monoclinic potassium gold fluoride (KAuF₄) (Cc, #9) by r2SCAN => E_compound − E_competing phases 49 meV atom⁻¹
hexagonal cesium niobium molybdenum sulfide (CsNbMo₂S₆) (P-6, #174) by r2SCAN+rVV10 => E_form -1.2 eV/atom
tetragonal potassium strontium titanium oxide (K₂SrTiO₄) (I-4, #82) by r2SCANh => calculated direct band gap 4.84 eV, mass per unit volume 3.01 g/cc, E_compound − E_competing phases 66 meV atom⁻¹
monoclinic sodium vanadium selenide (NaV₃Se₆) (Cm, #8) by r2SCAN => V/N 24 Å³ per atom
orthorhombic neodymium nickel oxide (NdNiO₃) (Pnma, #62) by r2SCAN+U (remark: 4f moments left out) => highest magnetic moment on any atom 1.42 μB, net magnetization 0.21 T, magnitude of the spin polarization at the Fermi level 100 %, min(E_non-FM) − EFM 37 meV per magnetic atom [measured: ordered moment = 2 μB (perovskite, for Nd, 0.2 K, large-moment Nd site)]
monoclinic BaGe₂SeS₄ (C2, #5) by r2SCANh => net spin moment 0.0 μB/atom
orthorhombic strontium beryllium phosphide (Sr₂BeP₂) (Cmc2₁, #36) by HSE06 => net spin moment 0.0 μB/atom
tetragonal barium aluminum selenide (BaAl₂Se₄) (I422, #97) by r2SCAN => ion-clamped dielectric constant (r²SCAN) 4.82
Ba3HfNb2O9 (P-3m1) by r2SCAN => E_form -3.3 eV/atom
LiTi5Sn3 (P-62m) by PBE => mass per unit volume 6.06 g/cc, E_compound − E_competing phases 32 meV atom⁻¹, energy of cohesion 4.49 eV/atom, DOS(EF) 1.09 per eV per atom
orthorhombic sodium copper titanium fluoride (NaCuTiF₇) (Imma, #74) by r2SCAN => highest magnetic moment on any atom 0.76 μB, net magnetization 0.00 T, min(E_non-FM) − EFM -28 meV per magnetic atom
monoclinic tungsten molybdenum rhenium carbide (W₃Mo₂Re₂C₇) (C2, #5) by PBE => bulk elastic modulus 386 GPa
triclinic sodium chromium fluoride (NaCrF₃) (P-1, #2) by PBE => net spin moment 0.8 μB/atom
orthorhombic PbF₂ by r2SCAN => mass per unit volume 7.71 g/cc, E_compound − E_competing phases 48 meV atom⁻¹, energy of cohesion 4.03 eV/atom [measured: density = 8240 kg/m³ (orthorhombic, 298 K), cohesive energy = 244.2 kcal/mol, or 3.53 eV per atom (PbCl2 type)]
orthorhombic lithium yttrium scandium silicide (Li₃YSc₂Si₃) (Amm2, #38) by PBE => E_form -0.6 eV/atom
tetragonal strontium praseodymium vanadium oxide (SrPrVO₄) (I4mm, #107) by r2SCAN+U => E_form -3.2 eV/atom
Cs2KTlBr6 (Fm-3m) by HSE06 under pressure (with r2SCAN+rVV10's cells and pressures) => dE_g/d(ln V) (HSE06) -2.05 eV, HSE06 volume deformation potential of the minimum direct band gap -2.05 eV
tetragonal barium aluminum silicide (Ba₂Al₅Si₃) (P4mm, #99), no spin by r2SCAN => bulk elastic modulus 49 GPa
double perovskite Ba₂TmNbO₆ by PBE => mass per unit volume 6.96 g/cc, E_compound − E_competing phases -46 meV atom⁻¹
cubic sodium cadmium hydride (Na₂CdH₄) (Fd-3m, #227) by r2SCAN => V/N 13 Å³ per atom
AgPO3 (R3) by PBE => mass per unit volume 2.60 g/cc, E_compound − E_competing phases 22 meV atom⁻¹, energy of cohesion 4.58 eV/atom
triclinic bismuth cobalt fluoride (BiCoF₆) (P-1, #2) by HSE06 => E_form -2.3 eV/atom
hexagonal intermetallic SrIrSn (P-62m, #189) by r2SCAN => mass per unit volume 9.51 g/cc, E_compound − E_competing phases 116 meV atom⁻¹, energy of cohesion 4.54 eV/atom, DOS(EF) 0.46 per eV per atom
orthorhombic potassium sodium iron oxide (K₂NaFeO₂) (Ama2, #40) by r2SCAN => highest magnetic moment on any atom 2.51 μB, net magnetization 0.00 T, min(E_non-FM) − EFM -9 meV per magnetic atom